{"compound": "MgAl2O4 spinel", "space_group": "Fd-3m", "system": "point defect Zr_Al", "method": "DD-RSH-CAM", "shortest Zr–O separation, defect charge -2 [Å]": 2.23, "off-center displacement of Zr (charge state -2) [Å]": 0.26}